ωB97M-V/SMD//B3LYP-D4 gives the fourth transition state (TS4) of water attack on the Si-N bond of the SiCN model cluster Si(NH2)3-N(CH3)SiH3 in aqueous solution (3 further explicit waters, in pure water, associative path; at this point: H transfer) a Si-N WBO (bond to leaving group) of 0.51, an IAO charge on the central Si atom of 1.70 e and an IAO partial charge of the leaving nitrogen atom of -0.88 e.

ωB97M-V/SMD//B3LYP-D4 gives the second saddle point for aqueous scission of the Si-N bond in Si(NH2)2(OH)-NH2 by H3PO4 in the presence of H3O⁺ (silicon nitride cluster model) (3 further explicit waters, etchant at 1 mol/L, its parts already together, associative path; at this point: H transfer) a Si-N WBO (bond to leaving group) of 0.47, an IAO charge on the central Si atom of 1.83 e and an IAO partial charge of the leaving nitrogen atom of -0.76 e.

ωB97M-V/SMD//B3LYP-D4 predicts that the second intermediate in the aqueous cleavage of the Si-N bond of Si(NH2)2(OH)-NHSiH3 (a cluster model of silicon nitride) by water (1 further explicit water, in pure water, associative path; at this point: adduct) has a Si-N WBO (bond to leaving group) of 0.45, an IAO charge on the central Si atom of 1.77 e and an IAO partial charge of the leaving nitrogen atom of -0.97 e.

ωB97M-V/SMD//B3LYP-D4 gives the first transition state for cleavage of the Si–N bond in the SiCN cluster model Si(CH2SiH3)(OH)2-NHSiH3 by H2PO4⁻ in aqueous solution (3 further explicit waters, etchant at 1 mol/L, associative path; at this point: Si-O forms) a Si-N WBO (bond to leaving group) of 0.54, an IAO charge on the central Si atom of 1.79 e, an IAO partial charge of the leaving nitrogen atom of -0.94 e and a WBI(Si–O, forming) of 0.07.

ωB97M-V/SMD//B3LYP-D4 predicts that the first transition state in the aqueous cleavage of the Si-N bond of Si(OPO(OH)2)(OH)2-NHSiH3 (a cluster model of nitride in phosphoric acid) by F⁻ with NH4⁺ (3 further explicit waters, etchant at 1 mol/L, its parts already together, associative path; at this point: Si-F forms) has a Si-N WBO (bond to leaving group) of 0.54, an IAO charge on the central Si atom of 1.89 e, an IAO partial charge of the leaving nitrogen atom of -0.96 e and a WBI(Si–F, forming) of 0.16.

ωB97M-V/SMD//B3LYP-D4 gives the third transition state in the aqueous cleavage of the Si-N bond of SiF3-NHSiH3 (a cluster model of silicon nitride) by H3PO4 (1 further explicit water, etchant at 1 mol/L, associative path; at this point: Si-O forms) a Si-N WBO (bond to leaving group) of 0.47, an IAO charge on the central Si atom of 2.01 e, an IAO partial charge of the leaving nitrogen atom of -0.94 e and a WBI(Si–O, forming) of 0.05.

ωB97M-V/SMD//B3LYP-D4 predicts that the third transition state in the aqueous cleavage of the Si-N bond of Si(OSiH3)2(NH2)-NHSiH3 (a cluster model of silicon oxynitride) by F⁻ with NH4⁺ (3 further explicit waters, etchant at 1 mol/L, its parts already together, associative path; at this point: Si-O forms) has a Si-N WBO (bond to leaving group) of 0.73, an IAO charge on the central Si atom of 1.82 e, an IAO partial charge of the leaving nitrogen atom of -1.17 e and a WBI(Si–O, forming) of 0.12.

ωB97M-V/SMD//B3LYP-D4 predicts that transition state 4 for HF2⁻-mediated Si-N bond scission in SiF3-NHSiH3, a cluster model of SiN_x, in aqueous solution (2 further explicit waters, etchant at 1 mol/L, associative path; at this point: Si-N breaks) has a Si-N WBO (bond to leaving group) of 0.04, an IAO charge on the central Si atom of 2.04 e and an IAO partial charge of the leaving nitrogen atom of -1.03 e.